According to DFT (LDA), Ga2Al4AsBi5 in P3m1 has a formation energy of 0.0 eV/atom.